At the r2SCAN+rVV10 level, Mg2(SO4)S in C2/m shows a calculated Eg (direct) of 2.26 eV. According to r²SCAN, Mn2N in #141 has a B0 of 93 GPa.